DFT results

Task: estimate the LDA on r2SCAN+rVV10 geometries result for a freestanding (-111)-oriented monoclinic HfO2 (P21/c) thin film with a thickness of 6 cation layers (bare, doped with 1 Y for Hf and 1 interstitial H per 44 Å² cell, dopants in the outermost cation layer) (remark: not checked against measurements).
Answer: solution energy (taking up bixbyite Y2O3 and H2O and giving off monoclinic HfO2) -1.871 eV per Y and change on doping in the vacuum-level step (face near the dopants minus far face) -0.98 eV

Task: estimate the r2SCAN+rVV10 result for a Pca2_1 Hf0.5Zr0.5O2 (001) slab in vacuum (6 cation layers) (polar axis c, Hf and Zr in alternate planes, 1×2 cell, with 2 × (OH⁻ added on the positive face and H⁺ added on the negative face), doped with 2 Y for Hf and 1 O vacancy per 53 Å² cell, dopants in the middle layers) (remark: not checked against measurements; the doped film is only metastable; includes a lasting rearrangement of the host).
Answer: solution energy (taking up bixbyite Y2O3 and giving off monoclinic HfO2) 0.031 eV per Y